First-principles data

MoSb4O12 [I4/mmm] / r2SCAN+U / magnetic moment: 0.0 μ_B/atom
CsRb3Mg2Sn2 [Pm] / DFT (r2SCAN) / theoretical spin-orbit-corrected direct band-gap energy: 0.59 eV